At the PBEsol level, the Ni2Au3Al3 (110) surface (space group P4mm, tetragonal) (4.6 Å film) shows a density of states within about 0.2 eV of the Fermi level of 0.564 states/eV per atom.
According to GLLB-SC, a neutral O vacancy (VO) (site 1 of 3) in tantalum pentoxide (space group C2/m, monoclinic) (28-atom cell) has a theoretical gap between filled and empty levels of 2.452 eV.